Simulation summary

SiCO$_4$ [#4] was studied in DFT (PBEsol), where its volume equals 10 Å³ per atom.